Computed values

Calculations on tetragonal Ta$_{2}$Te [P4/nmm, #129] with r2SCAN+D4 yield an elongation of the equilibrium crystal shape of 1, a Wulff shape flatness of 5.81, a relative area of the most exposed facet family in the Wulff construction of 73 %, a Wulff-shape surface energy Σγ_hkl A$_{hkl}$/ΣA_hkl of 0.47 J/m2, a formation energy ΔE$_{f}$ for a 5 nm crystallite of -0.126 eV atom⁻¹ and an equilibrium morphology sphericity of 0.58.

With r2SCAN+rVV10, we obtain for a (100)-oriented surface of tetragonal Ca$_{4}$As$_{2}$S [I$\bar{4}$2d, #122] a surface energy σ of 0.8 J/m2.

With r2SCAN+rVV10, we obtain for triclinic CoZn$_{15}$Sn$_{16}$Sb$_{16}$As$_{16}$ [P1, #1] a net magnetization of 0.0 μB per atom.

With r2SCAN+rVV10, we obtain for the (001) surface of HfZr2N4 [Cmcm] an electron affinity (semilocal DFT) of 5.15 eV and a semilocal ionisation potential IP = E$_{vac}$ − E$_{V}$ of 5.35 eV.